Computed values

Si$_2$Cl$_6$* on tetragonal MoSi$_2$(110) (Mo/Si termination)
functional: rev-vdW-DF2
remark: this method missed its lab check
adsorption energy E$_{ads}$ (negative = bound): -2.11 eV
ΔE$_{form}$ with HCl, SiH$_4$ and H$_2$ gases as the energy reference: -6.85 eV

monoclinic zirconia (space group P2$_1$/c, monoclinic), Ti–N defect pair (Ti$_\text{Zr}$–N$_\text{O}$), charge 0, spin 1/2, on the O site with 3 Zr at a mean 2.09 Å, about C1 symmetry, nucleus: Zr with 6 O at 2.05 to 2.25 Å and 1 N at 2.18 Å, 2.18 Å from the atom with the most spin
functional: HSE06
remark: hardly checked against measurements for such a metal; this charge is never the stable one; the isotropic part lacks core polarization
⁹¹Zr dipolar hyperfine term T (A∥ = a$_{iso}$ + 2T): -1.36 MHz

wurtzite AlN (space group P63mc), Zr on Al's site next to interstitial H, charge +1, spin 1/2, about Cs symmetry, nucleus: Zr with 5 N at 2.04 to 2.90 Å and 1 H at 2.09 Å, part of the defect, 2.09 Å from the atom with the most spin
functional: DD-PBE0 on HSE06 geometries
remark: this charge is never the stable one; the isotropic part lacks core polarization
⁹¹Zr dipolar hyperfine term T (A∥ = a$_{iso}$ + 2T): -13.4 MHz

Mg and Zr co-doped wurtzite GaN (8.33% and 8.33% of cation sites, respectively), Ga$_{40}$Mg$_4$Zr$_4$N$_{48}$ SQS (one configuration), (0001) film strained biaxially by -2%, homogeneous +P to -P or reverse switching through the layered hexagonal structure
functional: r2SCAN+rVV10
remark: this method missed its lab check; real films switch at far lower fields
E$_c$,int from the path's maximum slope, forward direction: 42.6 MV/cm
E$_c$,int from the path's maximum slope, backward direction: 42.1 MV/cm

a-SiO$_2$ surface at a coverage of 4.1 OH/nm², band of the umbrella of CH3 bonded to Si (2 modes per cell) at the reacting site after the step O-H* + SiMe3(NEt2) → O-SiMe2(NEt2)* + CH4, A$_{cell}$ = 1.5 nm²
functional: PBEsol
remark: not checked against measurements; one small patch, and a learned potential made the glass; the product may have lower forms; rough, from few k-points
in-plane IR intensity per cell (x + y): 65 km/mol

SiH$_3$N(CH$_3$)$_2$* → N(CH$_3$)$_2$* + SiH$_3$* on Si-terminated NbSi$_2$(10-12) with 7.8 CH$_3$ nm⁻² preadsorbed, lateral cell area: 1.53 nm²
functional: optB88-vdW//rev-vdW-DF2
remark: the same calculation in rev-vdW-DF2 missed its lab check on clean surfaces' barriers; the saddle has no imaginary mode on a rigid slab; the surface itself rearranges; the layer rearranges into a higher form than its reference, and a lower one may exist; may include a further rebuilding of the surface
TS energy vs. gas-phase reactant: 1.14 eV

Pd at a Σ = 11 (332)[1-10] symmetric tilt GB in body-centred cubic Mo, solute coverage of one atom per 0.93 nm²
functional: r2SCAN
remark: this method missed its lab check
E$_{seg}$ at the most favorable segregation site, relative to a substitutional site in bulk Mo (negative if bound): -1.49 eV

a-HfO$_2$ with OH coverage of 6.7 nm⁻², C atom (bonded to 2 H and O, and to O of the surface) of intact adsorbed HCHO, at a coverage of 0.84/nm²
functional: r2SCAN ΔSCF on r2SCAN+rVV10 geometries
remark: its lab check passed, but had no case like this; one small patch, and a learned potential made the glass; at best metastable, as a reacted form is lower; a bond of the surface opens
C 1s binding energy (referenced to the vacuum level of the adsorbate-free surface, calibrated to one measured line): 293.09 eV

gallium nitride (GaN), Fe–Al defect pair (Fe$_\text{Ga}$–Al$_\text{Ga}$), charge 0, spin 5/2, about C1 symmetry, nucleus: Ga with 4 N at 1.94 to 1.96 Å, 3.17 Å from the atom with the most spin
functional: PBEsol on HSE06 geometries
remark: the isotropic part lacks core polarization
⁶⁹Ga isotropic hyperfine coupling: 9.89 MHz
dipolar hyperfine coupling T(⁶⁹Ga) (A∥ = A$_{iso}$ + 2T): 1.18 MHz

clean (001)-oriented C54 TiSi$_2$ surface, C atom (in C9H17N2Zr; bonded to H, 2 C and Zr; one of 5 alike) of reacted ZrCp(NMe2)3 (split into C9H17N2Zr (on Si and Ti) and C2H6N (on Ti)), at a coverage of 0.64/nm²
functional: r2SCAN+rVV10
remark: the thin slab distorts; the surface is metastable, as it has a lower form; other products may be lower
d_C-H: 1.08 Å
shortest C–C bond: 1.41 Å
maximum bond distance r$_{max}$(C–C): 1.42 Å
d_C-Zr: 2.51 Å
Δz above the uppermost heavy atom of the adsorbate-free surface: 4.5 Å

interstitial O atom in the vicinity of the a-HfO$_2$/a-InGa$_3$Zn$_2$O$_8$ interface, interface 1, 0.3 Å into a-InGa$_3$Zn$_2$O$_8$, charge +1: bonded to 1 O + 2 Zn, charge -2: bonded to 2 Hf + 2 Zn
functional: HSE06
remark: one site in one model; the glass itself may hold the carrier; includes a wider rearrangement of the stack; this method missed its lab check; includes rebonding
configuration-coordinate difference ΔQ between the 0 and -2 charge states: 39.9 amu^½ Å

ZnTe (space group F-43m), in tension along [100], other stresses relaxed
functional: r2SCAN
true tensile stress at 15% strain: 7.83 GPa
true tensile stress at 17.5% strain: 9.19 GPa
true tensile stress at 20% strain: 10.5 GPa
true tensile stress at 22.5% strain: 11.7 GPa
true tensile stress at 25% strain: 12.8 GPa
true tensile stress at 27.5% strain: 13.9 GPa

hydroxylated (111)-oriented slab of bixbyite In$_2$O$_3$ with 3.4 bridged OH groups per nm², surface O atom (bonded to H and In, and to Ga of the adsorbate; 0.7 Å above the adsorbate-free surface's top heavy atom) beside the adsorbed product of the step O-H* + GaMe3 → O-GaMe2* + CH4, at a coverage of 0.56/nm²
functional: r2SCAN ΔSCF on r2SCAN+rVV10 geometries
remark: its lab check passed, but had no case like this; the product may have lower forms
O 1s binding energy (referenced to the vacuum level of the adsorbate-free surface, calibrated to one measured line): 535.92 eV
O 1s relative binding energy (substrate line set to zero): 2.05 eV
initial-state O 1s chemical shift referenced to the substrate signal: 0.65 eV
O 1s XPS shift due to final-state effects, measured from the substrate's own peak: 1.40 eV

amorphous InZnO_x (In/Zn = 1/2), O atom (of those within 4 Å) whose 1s level changes most at an O vacancy (charge 0)
functional: r2SCAN ΔSCF
remark: not checked against measurements; a learned potential made the glass; some sites may ionize in a larger cell; some sites aren't minima in HSE06; some sites include a lasting rearrangement of the glass
O 1s core-level shift (CLS) averaged over 26 sites and referenced to the mean O binding energy in the defect-free film: -0.05 eV
O 1s core-level binding energy shift relative to the O average in the defect-free film (minimum over 26 sites): -0.67 eV
O 1s BE shift vs. the defect-free film's O mean (highest of 26 sites): 0.61 eV
site-to-site variation (1σ) in the O 1s core-level shift across 26 sites: 0.28 eV
mean O 1s binding-energy shift of the 8 sites coordinated by 2 In and 2 Zn, referenced to the mean for O in the defect-free film: 0.01 eV
mean O 1s binding-energy shift of the 3 sites coordinated by 1 In and 2 Zn, referenced to the mean for O in the defect-free film: -0.21 eV

boundary diffusion of Al in hcp Ru along the (11-23)[1-100] symmetric tilt boundary
functional: RPBE
remark: the same calculation in r2SCAN missed its lab check
E$_m$ of the Al–vacancy complex on Ru sites, ∥ [1-100]: 1.21 eV
E$_m$ of the Al–vacancy complex on Ru sites, ∥ [11-2-2]: 1.35 eV
Al interstitial/interstitialcy migration energy, [1-100] direction: 0.47 eV
Al interstitial/interstitialcy migration energy, [11-2-2] direction: 1.00 eV

a single Rh adatom at an A step (with a square microfacet) of Os(0001)
functional: transition-state theory on r2SCAN+rVV10
remark: this method missed its lab check on barriers
rate constant k(25 °C) per path for terrace hops: 420 s⁻¹
rate constant k(100 °C) per path for terrace hops: 42000 s⁻¹
rate constant k(250 °C) per path for terrace hops: 8.1e+06 s⁻¹
rate constant k(400 °C) per path for terrace hops: 1.5e+08 s⁻¹